Compound & Symmetry & System & Method & Remark & Surface energy [J/m²] & experiment \\
\hline
Ca$_{2}$N & #166 & (11$\bar{2}$0) facet, 3.6 Å slab & r2SCAN meta-GGA & - & 0.7 & - \\
NbP & #109 & (110) facet, 10.6 Å slab & DFT (PBE) & doubtful: it includes the strain energy of another functional's geometry & 2.2 & - \\
TlAlPAs & #6 & (010) facet, 6.2 Å slab & PET-OMat-S (machine-learned potential) & - & 0.5 & - \\
TiO$_{2}$-B & - & (100) facet, 11.8 Å slab & rigid-ion Morse (force field) & - & 1.3 & TiO2 (rutile, P42/mnm): mean surface energy = 2.2 J/m² (calorimetry) \\
PtPdSi2 & Pmc21 & (010) surface, 18.2 Å film & rev-vdW-DF2 & doubtful: it includes the strain energy of another functional's geometry & 2.2 & - \\
Sr$_{4}$BiSb & #107 & (100) facet, 5.0 Å slab & vdW-DF-cx & doubtful: it includes the strain energy of another functional's geometry & 0.7 & - \\
Cd & #225 & (111) facet, 22.7 Å slab & PET-OMat-S (machine-learned potential) & - & 0.3 & Cd (phase not stated): mean surface energy = 0.67 J/m² (573 K) \\
TaTiC2 & P4/mmm & (110) surface, 8.8 Å film & DFT (PBE) & doubtful: it includes the strain energy of another functional's geometry & 1.4 & - \\